Cu1 K1 Mn1 O3 (space group C2/c) by a study of an altermagnet's splitting in HSE06 (with r2SCAN's k-mesh correction) (remark: from a coarse k-mesh) => mean altermagnetic splitting in HSE06 0.177 eV
F4 O1 Re1 Sr1 (space group C2/c) by a study of an altermagnet's splitting in HSE06 (with r2SCAN's k-mesh correction) => mean altermagnetic splitting in HSE06 0.006 eV
Cl1 F5 Fe2 (space group C2) by a study of an altermagnet's splitting in HSE06 (with r2SCAN+U's k-mesh correction) => mean altermagnetic splitting in HSE06 0.071 eV
Ni1 O4 P1 Rb1 (space group Pna2$_{1}$) by a study of an altermagnet's splitting in HSE06 (with r2SCAN+U's k-mesh correction) (remark: from a coarse k-mesh) => mean altermagnetic splitting in HSE06 0.015 eV
F4 Ni1 Pd1 (space group P$\bar{4}$2$_{1}$m) by a study of an altermagnet's splitting in HSE06 (with r2SCAN+U's k-mesh correction) (remark: from a coarse k-mesh) => mean altermagnetic splitting in HSE06 0.041 eV
Cu1 F4 Ti1 (space group P2$_{1}$/c) by a test of r2SCAN+rVV10's magnetic order (no splitting calculated) => mean altermagnetic splitting in HSE06 0.000 eV
Cu1 Fe2 Na1 S1 Se3 (space group P1) by a test of r2SCAN's magnetic order (no splitting calculated) => mean altermagnetic splitting in HSE06 0.000 eV
iron antimonate (FeSbO$_{4}$) (space group P$\bar{4}$2$_{1}$m) by a study of an altermagnet's splitting in HSE06 (with r2SCAN's k-mesh correction) (remark: from a coarse k-mesh) => mean altermagnetic splitting in HSE06 0.143 eV
Tl2CoI4 (space group P21/m) by a test of r2SCAN+U+rVV10's magnetic order (no splitting calculated) => mean altermagnetic splitting in HSE06 0.000 eV
FeBr3 (space group Pnnm) by a study of an altermagnet's splitting in HSE06 (with r2SCAN+U+rVV10's k-mesh correction) => mean altermagnetic splitting in HSE06 0.045 eV
Ca2 Co1 Ga1 O5 (space group P1) by a test of r2SCAN+U's magnetic order (no splitting calculated) => mean altermagnetic splitting in HSE06 0.000 eV
Ag1 Cs2 F6 Hg1 (space group P4$_{2}$/mnm) by a test of r2SCAN's magnetic order (no splitting calculated) => mean altermagnetic splitting in HSE06 0.000 eV
Cr2 O5 Ti1 (space group Cc) by a test of r2SCAN+U's magnetic order (no splitting calculated) => mean altermagnetic splitting in HSE06 0.000 eV
Sm2Ru2O7 (space group Fd-3m) by a test of r2SCAN's magnetic order (no splitting calculated) => mean altermagnetic splitting in HSE06 0.000 eV
Cr1 F2 Na1 O1 (space group C2/c) by a test of r2SCAN's magnetic order (no splitting calculated) => mean altermagnetic splitting in HSE06 0.000 eV
iron(II) oxide (FeO) (space group C2/c) by a test of r2SCAN+U's magnetic order (no splitting calculated) => mean altermagnetic splitting in HSE06 0.000 eV
BiCrO3 (space group C2/c) by a test of r2SCAN+U's magnetic order (no splitting calculated) => mean altermagnetic splitting in HSE06 0.000 eV
Br4 Cr1 Mn1 (space group P2$_{1}$2$_{1}$2) by a test of r2SCAN+U+rVV10's magnetic order (no splitting calculated) => mean altermagnetic splitting in HSE06 0.000 eV
CuFeBr4 (space group P-42c) by a study of an altermagnet's splitting in HSE06 (with r2SCAN+rVV10's k-mesh correction) (remark: from a coarse k-mesh) => mean altermagnetic splitting in HSE06 0.044 eV
TlPdF3 (space group Fd-3m) by a test of r2SCAN's magnetic order (no splitting calculated) => mean altermagnetic splitting in HSE06 0.000 eV
KNiCl3 (space group Pnma) by a study of an altermagnet's splitting in HSE06 (with r2SCAN+U+rVV10's k-mesh correction) (remark: from a coarse k-mesh) => mean altermagnetic splitting in HSE06 0.010 eV
Ba1 N1 O2 Ru1 (space group Cmcm) by a test of r2SCAN+rVV10's magnetic order (no splitting calculated) => mean altermagnetic splitting in HSE06 0.000 eV
Fe(OH)2F (space group C2) by a study of an altermagnet's splitting in HSE06 (with r2SCAN's k-mesh correction) => mean altermagnetic splitting in HSE06 0.046 eV
Fe1 Ni1 O5 V1 (space group C2/c) by a study of an altermagnet's splitting in HSE06 (with r2SCAN+U's k-mesh correction) (remark: from a coarse k-mesh) => mean altermagnetic splitting in HSE06 0.075 eV